Simulation summary

1. cubic CuRu2Nb (Fm-3m): r²SCAN-L cell volume per atom 14.4 A^3/atom
2. triclinic SnIn2Te5 (P1): optPBE-vdW cell volume per atom 40.3 A^3/atom
3. tetragonal ZnRhIrTa (I-4m2), uniaxial strain ε = +0.75% along [001]: PBEsol cell volume per atom 14.5 A^3/atom
4. monoclinic Cu2Sc2S2TeSe (Cm): MACE-MPA-0 (machine-learned potential) cell volume per atom 21.2 A^3/atom
5. rhombohedral Zr3N2 (R-3m), uniaxial strain ε = -2.4% along [1-100]: HSEsol cell volume per atom 13.9 A^3/atom
6. rhombohedral Si9C (R3m): GFN1-xTB (tight binding) cell volume per atom 19.8 A^3/atom
7. tetragonal Pb4SeTe3 (P4/mmm): r2SCAN cell volume per atom 33.6 A^3/atom
8. tetragonal InAuCa2 (P4/mmm): PET-MAD-S 1.6 (machine-learned potential) cell volume per atom 25.9 A^3/atom